First-principles data

At the optB88-vdW//r2SCAN+rVV10 level, the reaction Ru(PhEt)(Et-chd) → Ru(PhEt)* + Et-chd* (Ru(PhEt)(Et-chd) = (1-ethyl-1,4-cyclohexadiene)(ethylbenzene)ruthenium) at a full inhibitor layer of butylphosphonic acid (bound by BuPO3H2 → PC4H10O3* + ½ H2; 5.6 per nm²), less one molecule per cell, on bare TiN(100) (1.78 nm² cell) (remark: not checked against measurements; a surface atom is drawn up, over an unknown barrier; from a constrained structure, not a true saddle; its electronic state is in doubt) shows a transition-state energy (relative to the separated reactants) of 7.74 eV, an activation barrier (from the adsorbed state) of 8.52 eV and a shift of the transition-state energy by the inhibitor (inhibited less uninhibited surface, each at its best site) of 7.76 eV. At the r²SCAN level, migration of the hydrogen interstitial in tetragonal O2 Ru1 [No. 136] (remark: not checked against measurements; run without spin, though r2SCAN would give the crystal moments) shows a migration barrier for diffusion along [001] (without zero-point energy) of 0.90 eV and a migration barrier for diffusion along [001] (with zero-point energy) of 0.75 eV. According to optB88-vdW//r2SCAN+rVV10, the reaction O-[C5H13O2Si]* + Hf(MeCp)2Me(OMe) → O-Hf(MeCp)2(OMe)* + [C5H13O2Si]Me* (Hf(MeCp)2Me(OMe) = methoxo(methyl)bis(methylcyclopentadienyl)hafnium) at a full inhibitor layer of trimethoxy(propyl)silane (bound by Si(nPr)(OMe)3 + H* → SiC5H13O2* + CH4O; 2.5 per nm²), less one molecule per cell, on amorphous HfO2 with 6.7×10¹⁴ OH/cm² (lateral cell area: 1.19 nm²) (remark: not checked against measurements; a spectator ligand has slipped on or left its metal; an unconfirmed saddle; one patch of a glass that a learned potential made) has a transition-state energy (relative to the separated reactants) of 0.80 eV and an activation barrier (from the adsorbed state) of 2.17 eV. At the r2SCAN on r2SCAN+rVV10 geometries level, a C atom (bonded to H and 2 C, and to Ru of the surface; one of 2 alike) of intact adsorbed thiophene on clean RuAl(110) slab (1.00 nm⁻² coverage) (remark: at best metastable, as a reacted form is lower) shows a Bader charge of C (ground state) of -0.07 e, a Bader charge of C (with the core hole, counting its charge) of -1.18 e, an adsorbate's gain of Bader electrons with the core hole (which overstates the charge transfer) of 0.89 and a range of the initial-state C 1s shifts over the like atoms (highest less lowest) of 0.13 eV. According to r²SCAN, an O atom (bonded to 3 Ga; 3.99 Å from the defect) at an O vacancy (charge +2; the missing O was bonded to 3 Ga; nearest metals Ga at 2.1 Å, Ga at 2.6 Å, Ga at 2.7 Å, Ga at 3.1 Å and Ga at 3.4 Å) in amorphous In-Ga mixed oxide with a molar In-to-Ga ratio of 1:5 (remark: not checked against measurements; a learned potential made the glass; includes a lasting rearrangement of the glass; without the cell's charged background, about 0.2 eV higher per unit of positive charge; with the core hole its sign may differ) has an initial-state O 1s binding-energy shift (relative to its element's mean in the defect-free film) of -0.41 eV and an initial-state O 1s binding-energy shift (relative to the same atom without the defect) of -0.05 eV. At the ωB97M-V//r2SCAN+rVV10 level, SiH2I2 adsorbed on low-cristobalite SiO2(101) with a surface Si–CH3 density of 4.9 nm⁻² (molecularly adsorbed at 0.61 per nm²) (remark: not checked against measurements) shows an adsorption energy (negative if bound) of -0.46 eV. At the PBEsol on r2SCAN+rVV10 geometries level, perovskite SrTiO3 with 4 Ba for Sr in 8 formula units (one quasi-random cell, (001) film clamped to the lattice of SrMoO3, space group Cc, pseudocubic axes a ≤ b) (remark: this method missed its lab check; for one orientation of the dopants) shows an optical permittivity along a of 6.04, an optical permittivity along b of 6.04 and an optical permittivity along c of 6.25. According to GGA-PBEsol, wurtzite GaN doped with 8.33% Sc on the cation sites ((0001) growth plane, -1% biaxial strain, disorder represented by a single quasi-random Ga44Sc4N48 supercell) (remark: not checked against measurements) has a longitudinal sound speed along c at open circuit of 7.81 km/s. According to transition-state theory on optB88-vdW//r2SCAN+rVV10, HfCl4 adsorbed on a full inhibitor layer of dichlorodimethylsilane (bound by SiMe2Cl2 → SiC2H6* + 2 Cl*; 2.0 per nm²), less one molecule per cell, on W (110), bare (surface cell area 1.48 nm², p = 10 Pa) (remark: not checked against measurements; the inhibitors move aside, over an unknown barrier; with estimated vibrations) has a log10 of the equilibrium fractional coverage by the intact molecule, ignoring reactions (250 °C) of 0.0. According to r2SCAN ΔSCF on r2SCAN+rVV10 geometries, an N atom (in C4H12NSi; bonded to H, C and Si; accepting an H bond from N) of the adsorbed product of the step N-H* + SiH2(NHtBu)2 → N-SiH2(NHtBu)* + tBuNH2 on β-Si3N4(0001) (6.0 NH2/nm², 6.0 NH/nm²) (0.67 nm⁻² coverage) (remark: its lab check passed, but had no case like this; the product may have lower forms) has a core-level N 1s binding energy (from the vacuum level of the adsorbate-free surface, calibrated to one measured line) of 402.43 eV, a core-level N 1s binding-energy shift (relative to the substrate's own line) of 2.01 eV, an initial-state part of the N 1s shift (relative to the substrate's own line) of 1.24 eV and a final-state (screening) part of the N 1s shift (relative to the substrate's own line) of 0.77 eV. According to HISS, O interstitial in amorphous InGaZnO4 (at a site where it rests at charge 0 as a peroxide ion, with O bonded to Zn at 2.05 Å, Ga at 2.07 Å, and O bonded to Ga at 1.95 Å, Zn at 2.10 Å, In at 2.28 Å) (remark: a learned potential made the glass; not checked against measurements, and a related check on crystals missed; a single hole may be bound too weakly; one site in one model) has a transition level below conduction band (0/-1) of 1.58 eV, a transition level below conduction band (-1/-2) of 1.55 eV, a transition level above valence band (0/-1) of 1.67 eV and a transition level above valence band (-1/-2) of 1.70 eV. At the HISS level, an H atom in an interstitial position near the boundary between orthorhombic Hf0.5Zr0.5O2(100) and amorphous SiO2 (4.1 Å into the orthorhombic Hf0.5Zr0.5O2 from interface 1, bonded to 1 O at charge +1, bonded to 1 Hf + 1 Zr at charge -1, Fermi level at the VBM of orthorhombic Hf0.5Zr0.5O2, against H2 molecules) (remark: one site in one model; not checked against measurements) shows a formation energy (charge +1) of -3.34 eV and a formation energy (charge -1) of 5.79 eV. At the r2SCAN+rVV10 level, one H2O molecule in a-SiO_x with x = 1.75 (simulation cell: Si40O70) (diffusion bottleneck of a single cell, in an Si7O5 ring, centered 1.97 Å from the closest atom of the guest-free glass, closest contact d(H–O) = 2.16 Å) (remark: the glass is a bond-switching model) shows a length of the hop over the barrier of 4.5 Å, a largest net move of an atom of the glass in the hop over the barrier of 0.5 Å, a barrier of that single hop from its shallower side (at coarser settings) of 0.70 eV and a barrier of that single hop from its deeper side (at coarser settings) of 1.02 eV. At the harmonic transition-state theory on rev-vdW-DF2 level, the reaction MoI* + H* → Mo* + HI* on Si-terminated tetragonal MoSi2(112) (remark: this method missed its lab check on barriers) shows a log10 of the forward rate constant in s⁻¹ (200 °C, per site at unit coverages) of -13.2, a log10 of the forward rate constant in s⁻¹ (300 °C, per site at unit coverages) of -8.6, a log10 of the forward rate constant in s⁻¹ (400 °C, per site at unit coverages) of -5.4 and a log10 of the backward rate constant in s⁻¹ (300 °C, per site at unit coverages) of 12.3. According to harmonic transition-state theory on optB88-vdW//rev-vdW-DF2, CHC(ads) → C2(ads) + H(ads) on CoSi2(110) with mixed Co/Si termination (remark: the same calculation in rev-vdW-DF2 missed its lab check on barriers) has a log10 of the forward rate constant in s⁻¹ (200 °C) of 0.6, a log10 of the forward rate constant in s⁻¹ (300 °C) of 2.9, a log10 of the forward rate constant in s⁻¹ (400 °C) of 4.4 and a log10 of the backward rate constant in s⁻¹ (300 °C, per site at unit coverages) of 5.7. According to transition-state theory on r2SCAN+rVV10, the reaction Si-C + H2O → Si-OH + H-C of one molecule with one Si-C bond in non-crystalline SiOCN with 11 atom % H (represented by Si40O40N18C10H14) (one site picked for a low-lying TS, d(Si–C) = 1.98 Å, attacked Si bound to 3 O + 1 C, leaving C to 2 H + 2 Si, ∠Si–C–X = 101°, 102°, 140°) (remark: not checked against measurements; the glass is a bond-switching model; no tunnelling or back reaction) has a log10 of the prefactor in s⁻¹ (including the zero-point term, 25 °C) of 15.1, a log10 of the rate constant in s⁻¹ (once the molecule is beside the bond, 400 °C) of 10.3, a log10 of the rate per bond in s⁻¹ (in equilibrium with the gas at 1 bar, 400 °C) of 0.2, a log10 of the prefactor in s⁻¹ (including the zero-point term, 400 °C) of 14.3, a log10 of the rate constant in s⁻¹ (once the molecule is beside the bond, 900 °C) of 11.8 and a log10 of the rate per bond in s⁻¹ (in equilibrium with the gas at 1 bar, 900 °C) of 2.3.